At the r2SCANh level, GdLuO3 (gadolinium lutetium oxide) (#156) (1/1 SL) shows a maximum spin magnetic moment on a single atom of 6.776 μB.
At the LDA level, a sheet of NbSeTe (two layers, turned 180°, Se over a hollow) shows a DOS within ~0.2 eV of EF of 1.007 states/eV per atom.
At the r2SCAN+rVV10 level, As2 Cu1 La1 Na1 Ni1 (#156) (1/1 SL) shows a DOS within ~0.4 eV of EF of 0.526 states/eV per atom.
According to rSCAN, SrLu2H8 (strontium lutetium hydride) (#123) (remark: doubtful: it includes the strain energy of another functional's geometry) has a formation energy per atom of -0.49 eV per atom.